Task: estimate the DFT (PBEsol) result for LaBiAl2O6 (Imm2, orthorhombic) ([100] axis strained uniaxially by -1.5%) (remark: doubtful: this method may have relaxed the cell to another structure than the given one).
Answer: calculated E_g^dir 3.195 eV

Q: What does HISS+SOC give for Na2CdCl4 (Cmmm) (on the lattice of Na2MgCl4)?
A: The calculated E_g^dir is 6.091 eV.

Q: What does evGW0@PBEsol give for HfZrSnS6 (Cm, monoclinic) (under biaxial strain of -1% in the (001) plane)?
A: The calculated E_g^dir is 2.374 eV.

Q: What does HSEsol give for Ca4As2HBr (R-3m, rhombohedral) (using the Sr4As2HBr cell parameters)?
A: The calculated E_g^dir is 2.422 eV.

Task: estimate the HSE06 hybrid DFT result for CaMgGe (F-43m).
Answer: calculated E_g^dir 1.735 eV and directional harmonic mean hole mass ⟨1/m_h*⟩⁻¹ 0.865 m₀

Task: estimate the HSE06 hybrid DFT result for SiS2 (Pnnm).
Answer: calculated E_g^dir 1.835 eV

Task: estimate the MN15-L result for Y2O2Te (I4/mmm, tetragonal) (under biaxial strain of -0.8% in the (110) plane).
Answer: calculated E_g^dir 2.588 eV

Task: estimate the HSE06 hybrid DFT result for In3PS3 (Cm).
Answer: calculated E_g^dir 1.577 eV

Task: estimate the HISS result for ScCuSe2 (R-3m, rhombohedral).
Answer: calculated E_g^dir 3.253 eV

Q: What does DD-r2SCANH give for FrBe2BO3F2 (R32, rhombohedral) (under biaxial strain of +1% in the (0001) plane)?
A: The calculated E_g^dir is 10.03 eV.

Q: What does r2SCAN+SOC give for Rb2NaGaI4 (P2/m, monoclinic)?
A: The calculated E_g^dir is 3.389 eV.

Task: estimate the PBE0 result for ordered AlAs0.5Sb0.5 (P-4m2, tetragonal).
Answer: calculated E_g^dir 1.966 eV